According to DFT (r2SCAN), orthorhombic Ca2SnPF3 (#59) has a total magnetic moment per atom of 0.00 μ_B/atom.
According to r2SCAN+DMFT on the frontier bands at 600 K, La2Mo2O7 (I41/a) (bands: r2scan, kelvin: 600) has a single-axis instantaneous local moment (frontier-band DMFT) of 1.99 Bohr magnetons.
At the DFT (r2SCAN) level, trigonal Be3Al2C3 (#156) shows a K_0 of 185 GPa.
At the DFT (r2SCAN) level, hexagonal LaCo2Cu3 (#191) shows a total magnetic moment per atom of 0.00 μ_B/atom.
At the r2SCAN+U level, orthorhombic In2MoO5 (#71) shows a density of 5.84 g/cm3, an energy relative to competing phases of 208 meV atom⁻¹ and a total density of states (TDOS) at E_F of 0.05 per eV per atom.
At the DFT (r2SCAN) level, rhombohedral MoMn4Fe3 (#166) shows a largest local moment of 3.65 Bohr magnetons, a magnetization of 0.00 T, a modulus of the electron spin polarization P(E_F) of 0.00 % and a lowest energy among non-FM spin configurations, referenced to FM of -116 meV per magnetic atom.
At the DFT (r2SCAN) level, the (110) surface of Heusler Co2MnSb (Fm-3m) shows a surface energy of 1.60 J m-2.
According to an optimally tuned hybrid (PBE-based), orthorhombic BaZrSe3 (#62) has an optimally tuned short-range exact-exchange fraction of 30.9 % and a Wannier function spread (tuning orbital) of 2.94 Å².
At the DFT (r2SCAN) level, triclinic Sr2SnWO6 (#1) shows a density of 6.09 g/cm3, an energy relative to competing phases of 130 meV atom⁻¹ and a cohesive energy of the solid of 5.73 eV per atom.
According to r2SCAN+rVV10, trigonal TlAu3Se2 (#164) has a mean atomic volume of 26.2 Å³ per atom.
According to r2SCAN+DMFT at 600 K with a fixed double counting, paramagnetic, triclinic Ca2Fe3RuSi4 (#1) (double counting: fixed, bands: r2scan, kelvin: 600) has a DMFT bandgap E_g in the PM phase of 0.0 eV, a largest screened local moment along one axis from paramagnetic DMFT of 0.99 Bohr magnetons and a largest DMFT instantaneous local moment m_inst along the spin quantisation axis of 1.94 Bohr magnetons.
At the r2SCAN+rVV10 level, tetragonal NbV2Se2 (#139) (remark: the magnetic order is undecided) shows a largest local moment of 0.89 Bohr magnetons, a magnetization of 0.00 T and a modulus of the electron spin polarization P(E_F) of 0.00 %.
According to DFT (r2SCAN), monoclinic NaSrHgCdGeBi (#11) has a formation energy of -0.45 eV per atom.
According to r2SCAN+rVV10, orthorhombic Cu3Te4Cl4 (#64) has a density of 4.89 g/cm3, an energy relative to competing phases of 40 meV atom⁻¹ and a cohesive energy of the solid of 2.94 eV per atom.
According to DFT (r2SCAN), orthorhombic Co2NiAs (#63) has a mean atomic volume of 12.0 Å³ per atom.
According to DFT (r2SCAN), monoclinic YAg2ScO4 (#11) has a mean atomic volume of 15.1 Å³ per atom.